{"compound": "Al3Sc(111) on MoSi-ended Mo3Si(001) (A15 structure)", "method": "r2SCAN+rVV10", "interfacial separation [Å]": 2.16}
{"compound": "Fm3̄m CeO₂ (111) on a Pnnm OsSb₂ (010) substrate", "method": "r2SCAN+rVV10", "ideal work of separation (W_sep) [J/m²]": 0.53, "shortest nearest-neighbour distance across the interface [Å]": 1.99, "interface dipole barrier [eV]": -0.06}
{"compound": "Pm3̄m NbRh₃ (100) on a P3̄m1 PtSe₂ (0001) substrate", "method": "r2SCAN+rVV10", "ideal work of separation (W_sep) [J/m²]": 2.05, "shortest nearest-neighbour distance across the interface [Å]": 2.36, "work function difference (film minus the substrate) [eV]": -0.03}
{"compound": "R3̄m SnSb₂Te₄ (0001)/Fddd Sc₂S₃ (001) heterointerface", "method": "r2SCAN+rVV10 with HSE06 band edges", "VBM of the film relative to the substrate [eV]": 0.89, "CBM of the film relative to the substrate [eV]": -0.82}